[DFT (r2SCAN)] TiTaN (P4/nmm, No. 129): mean atomic volume = 13 Å^3/atom